First-principles data

Crystal & Case & Method & Remark & Change in arsenic 3d binding energy from its perfect-crystal value [eV] \\
\hline
gallium(III) arsenide & Ga-Cu pair (Ga$_{As}$–Cu$_{Ga}$), charge -2, atom: As with 1 Cu at 2.33 Å and 3 Ga at 2.43 to 2.45 Å, 2.3 Å from the defect & HSE06 ΔSCF on r2SCAN geometries & such values missed their lab check; one k-point can split like atoms by about 0.3 eV & -0.81 \\